Within DFT (PBEsol), Mg3SeTe2 in Imm2 (+0.75% biaxial strain in the (010) plane) is found to have an energy relative to the unstrained cell of 0.643 meV/atom and a mean in-plane stress, positive in tension of 0.464 GPa.
Within SevenNet-l3i5 (machine-learned potential), β-TaNO in P21/c (+3% uniaxial strain along [100], other dimensions held) is found to have an energy relative to the unstrained cell of 11.70 meV/atom and a uniaxial stress, positive in tension of 11.10 GPa.